* a single B adatom on bare RuAl(110): rev-vdW-DF2 d(ad–Ru), shortest, most stable site 1.94 Å, adsorption height at the most stable site, measured from the clean surface's topmost atom 1.20 Å, net atomic charge from Bader analysis at the most stable site -0.29 e, magnitude of the Hirshfeld atomic spin population N↑ − N↓ of the adatom at the minimum-energy site 0.00 μ_B
* a single Ni adatom on Ru(0001) under 1.5% of biaxial tension: r2SCAN+rVV10 shortest distance to an Ru atom at the transition state of the lowest-barrier hop 2.35 Å, saddle-point height over the outermost atom of the clean surface, lowest-energy hopping path 1.83 Å, net atomic charge from Bader analysis at the saddle of the easiest hop 0.08 e, magnitude of the adatom's Hirshfeld spin moment at the transition state of the lowest-barrier hop 1.06 μ_B